Simulation summary

Within HISS, the CaIrB (110) surface [C2/m, No. 12] (10.9 Å thin film) is found to have a mean density of states in a window of roughly ±0.2 eV centred on EF of 0.196 states/eV per atom.